Computed values

Sr3GeBr2 in Immm, No. 71 was studied in r2SCAN meta-GGA, where its shear modulus μ equals 16 GPa and its Young's modulus (Y) equals 40 GPa.

Within r2SCAN meta-GGA, GaSrLiN2 in C2/m, No. 12 is found to have a bulk modulus B of 95 GPa.

AlInCdSe4 in I-4, No. 82 was studied in r2SCAN meta-GGA, where its formation energy from the elements equals -0.86 eV atom⁻¹.

Within r²SCAN+rVV10, Tl2Ge2Se5 in C2/c, No. 15 is found to have a shear modulus μ of 10 GPa and a Young's modulus (Y) of 27 GPa.

Within r2SCAN meta-GGA, SnCrRh2 in I4/mmm, No. 139 is found to have a formation energy from the elements of -0.41 eV atom⁻¹.

Cu2Al6O17B4 in Cm, No. 8 was studied in HSE06 hybrid DFT, where its formation energy from the elements equals -2.63 eV atom⁻¹.

Within r²SCAN+rVV10, Bi2Te3-type indium(III) telluride is found to have a bulk modulus B of 35 GPa.

Within r2SCAN meta-GGA, an ordered MgTe0.5Se0.5(01-18) slab in R3m, No. 160 is found to have a surface energy of 0.42 J/m2.